Simulation summary

Task: estimate the DFT (r2SCAN) result for Sc4CoRu (space group I422, No. 97).
Answer: net magnetic moment μ 0.00 μB/atom

Q: What does DFT (r2SCAN) give for GdRhTe (space group F-43m, No. 216)?
A: The net magnetic moment μ is 2.33 μB/atom.

Task: estimate the DFT-PBEsol result for Hf2AlN MAX phase.
Answer: net magnetic moment μ 0.00 μB/atom

Task: estimate the DFT (r2SCAN) result for Cu7Ge (space group Fm-3m, No. 225).
Answer: net magnetic moment μ 0.00 μB/atom

Q: What does r2SCAN+rVV10 give for BiSc4Te3 (space group P-6m2, No. 187)?
A: The net magnetic moment μ is 0.00 μB/atom.

Task: estimate the DFT (r2SCAN) result for K2Ga2Sb2O7 (space group P-3m1, No. 164).
Answer: net magnetic moment μ 0.00 μB/atom

Task: estimate the DFT (r2SCAN) result for Y5Au2 (space group C2/c).
Answer: net magnetic moment μ 0.00 μB/atom

Task: estimate the DFT (r2SCAN) result for GdAgSb2 (space group P4/nmm) (remark: the magnetic order is undecided).
Answer: net magnetic moment μ 0.00 μB/atom

Task: estimate the r2SCAN+rVV10 result for CaCu2S2 (space group P-3m1, No. 164).
Answer: net magnetic moment μ 0.00 μB/atom

Q: What does DFT (r2SCAN) give for Tm3Ni3Al (space group Cmcm, No. 63) (remark: 4f moments left out)?
A: The net magnetic moment μ is 0.00 μB/atom.

Task: estimate the HSE06+D3 result for ZnAlSbTe (space group R3m, No. 160).
Answer: net magnetic moment μ 0.00 μB/atom

Task: estimate the DFT (r2SCAN) result for Nb4Cr2Si5 (space group Ibam).
Answer: net magnetic moment μ 0.00 μB/atom

Task: estimate the DFT (r2SCAN) result for Ti3NbIn2N2 (space group P3m1, No. 156) (remark: the magnetic order is undecided).
Answer: net magnetic moment μ 0.02 μB/atom

Task: estimate the PBE0 result for SrHf(BO3)2 (space group R-3, No. 148).
Answer: net magnetic moment μ 0.00 μB/atom

Task: estimate the hybrid DFT (HSE06) result for CaGa2O4 (space group P21/c, No. 14).
Answer: net magnetic moment μ 0.00 μB/atom

Q: What does DFT (r2SCAN) give for SmNi2As2 (space group P4/nmm) (remark: 4f moments left out)?
A: The net magnetic moment μ is 0.00 μB/atom.